Calculated properties

r2SCAN gives an O atom (bonded to 2 In and 2 Zn; 3.47 Å from the defect) at an O vacancy with one H 2.1 Å away (charge -1; as H on metal; the missing O was bonded to 3 In; the metals nearest to the vacant site are In at 1.8 Å, In at 2.1 Å, In at 2.5 Å, In at 3.7 Å and In at 3.7 Å) in a-In–Ga–Zn–O with cation ratio In:Ga:Zn = 3:1:2 (remark: such values missed their lab check; a learned potential made the glass; the structure isn't a minimum in HSE06; it may ionize in a larger cell; metals trap two of the electrons, and in HSE06 such forms are almost never as stable as charge +1) a C_Q(¹⁷O) of -1.60 MHz and a quadrupolar asymmetry parameter ηQ of 0.74.